When orthorhombic copper germanium selenide (space group Imm2, no. 44) (+0.5% (010) biaxial strain) is calculated with GGA-PBEsol, the DOS near EF (about ±0.2 eV) is 0.160 states/eV per atom, the ΔE vs. the undeformed cell is 0.435 meV atom⁻¹ and the ⟨σ∥⟩ (tension positive) is 0.637 GPa.

We ran rev-vdW-DF2 on orthorhombic TiFe2Co2Au (space group Imm2, no. 44) (remark: doubtful) and found that its DOS near EF (about ±0.2 eV) is 0.804 states/eV per atom, its spin polarisation near the Fermi level is -42.40 % and its largest single-site spin moment (m_max) is 2.264 Bohr magnetons.

We ran r²SCAN on orthorhombic TiZr2N (space group Immm, no. 71) and found that its DOS near EF (about ±0.2 eV) is 0.653 states/eV per atom and its mean magnitude of the group velocity on the Fermi surface is 3.139 10⁵ m/s.

When Fe (space group Fm-3m) (at 5 GPa) is calculated with vdW-DF2 (remark: doubtful), the DOS near EF (about ±0.2 eV) is 1.868 states/eV per atom and the mean magnitude of the group velocity on the Fermi surface is 3.436 10⁵ m/s.